DFT results

Q: What does HSE give for Zn₃TeSe₂ (No. 156)?
A: The theoretical band gap is 1.56 eV.